According to r²SCAN+rVV10, t-phase HfO2 (P42/nmc) with 12.5% Sm (cation-site basis) and 3.12% compensating O vacancies (O-site basis) (zero stress, one Hf28Sm4O62 special quasirandom structure (SQS)) (remark: the tetragonal cell is distorted, and is tetragonal only on average; nearer to cubic than to tetragonal) has a mean Bader net atomic charge on samarium of 2.21 e, a mean Bader net atomic charge on hafnium of 2.73 e and a mean Bader net atomic charge on oxygen of -1.38 e.

According to r²SCAN+rVV10, samarium-doped Hf0.5Zr0.5O2, antipolar orthorhombic phase (Pbca), 18.8% of cation sites doped, 4.69% of oxygen sites vacant as compensation (zero stress, one Hf13Zr13Sm6O61 special quasirandom structure (SQS)) (remark: the antipolar phase is strongly distorted) has a mean Bader net atomic charge on samarium of 2.20 e, a mean Bader net atomic charge on hafnium of 2.72 e, a mean Bader net atomic charge on zirconium of 2.68 e and a mean Bader net atomic charge on oxygen of -1.37 e.